cyclo[C(CH₂CH₃)CH₂CH₂CHCH]* → EtCpH* + H* on Ir(100), EtCpH: 1-ethylcyclopentadiene / harmonic transition-state theory on optB88-vdW//rev-vdW-DF2 (remark: the same calculation in rev-vdW-DF2 missed its lab check on barriers) / decadic logarithm of the forward rate coefficient in s⁻¹ at 200 °C: 12.1 / decadic logarithm of the forward rate coefficient in s⁻¹ at 300 °C: 12.3 / decadic logarithm of the forward rate coefficient in s⁻¹ at 400 °C: 12.4 / common logarithm of the rate constant of the back reaction in s⁻¹ per site, at 300 °C and unit coverages: 4.5
HCHO* → HCO* + H* on Rh(111) precovered with 1.3 hfac nm⁻², 1.57 nm² cell, hfac: hexafluoroacetylacetonate / harmonic transition-state theory on RPBE//rev-vdW-DF2 / decadic logarithm of the forward rate coefficient in s⁻¹ at 200 °C: 13.0 / decadic logarithm of the forward rate coefficient in s⁻¹ at 300 °C: 13.1 / decadic logarithm of the forward rate coefficient in s⁻¹ at 400 °C: 13.1 / common logarithm of the rate constant of the back reaction in s⁻¹ per site, at 300 °C and unit coverages: 7.6